Calculated properties

rSCAN predicts that W2S3Se [P3m1] (remark: doubtful: it includes the strain energy of another functional's geometry) has a formation energy of -0.53 eV per atom.
PBE gives Ruddlesden–Popper Ba3Zr2O7 (remark: doubtful: it includes the strain energy of another functional's geometry) a formation energy of -3.16 eV per atom.
PBE gives TiSn3S8 [R-3m] a formation energy of -0.54 eV per atom.
LDA predicts that GeSSe [C2] has a formation energy of -0.24 eV per atom.
MACE-MPA-0+D3(BJ) (machine-learned potential) gives In2Ge4O11 [P-1] a formation energy of -1.68 eV per atom.
r²SCAN gives SnSi2 [Fm-3m] (remark: doubtful: it includes the strain energy of another functional's geometry) a formation energy of 0.88 eV per atom.
PBEsol predicts that In3Ag5O4 [C2/m] has a formation energy of -0.22 eV per atom.
PBEsol predicts that Fe7O8 [R-3m] has a formation energy of -0.98 eV per atom.